Calculated properties

180° wall with an (010) wall plane in the polar o-phase (Pca2_1) of ZrO2, tetragonal arrangement kept, polar layers translated by half a lattice period, biaxial strain +1% across the polar direction by r²SCAN+rVV10 → Zr mean bond length (domain interior) 2.170 Å, d_mean(Zr) at the domain wall 2.207 Å, mean zirconium bond length at the transition state of the moving domain wall 2.255 Å